Simulation summary

Task: estimate the GGA-PBEsol result for Hg3SeTe3Zn (Cm, no. 8).
Answer: cell volume per atom 31.3 Å³/atom

Q: What does PET-OMat-S (machine-learned potential) give for Al3IrNiZnZr3 (P-6, no. 174) (remark: doubtful: it relaxed to a cell whose proportions differ from the given one's by over 8%)?
A: The cell volume per atom is 17.1 Å³/atom.